At the RPA@r2SCAN level, SiTe (P6₃mc, No. 186) shows a ΔE relative to Cmc21 of 540.4 meV per atom.
According to WC, MoP₂ (C2/m, No. 12) (remark: doubtful: it includes the strain energy of another functional's geometry) has a ΔE relative to Cmc21 of 21.40 meV per atom.